Computed values

* Na$_3$HI$_2$ [C2/c, No. 15]: DD-r²SCANH with spin-orbit coupling theoretical energy gap 6.5 eV
* Sr$_5$O$_2$(AsO$_4$)$_2$ [P42$_1$2, No. 90], (210) slab: r2SCAN meta-GGA (remark: perhaps lowered by a distortion) γ$_{surf}$ 0.8 J m⁻²
* Nb$_2$IrAl$_3$ [P6$_3$/mmc, No. 194]: r2SCAN meta-GGA average energy of a set of vacancies 2.66 eV
* WMo2B2 [P4/mbm], slab: large: RPBE RPBE adsorption energy of C relative to that of O 3.12 eV
* Ca$_6$Bi$_2$S$_9$ [P-31m, No. 162]: r²SCAN+rVV10 bulk modulus 58 GPa
* ScAlF$_6$ [Fm-3m, No. 225]: r2SCAN meta-GGA shear modulus of elasticity 57 GPa, E 147 GPa
* Zr$_2$MoBN$_2$ [Cmcm, No. 63]: r2SCAN meta-GGA net magnetization 0.0 Bohr magnetons per atom
* Tl$_2$WO$_6$ [Aea2, No. 41], (131) slab: r2SCAN meta-GGA γ$_{surf}$ 0.5 J m⁻²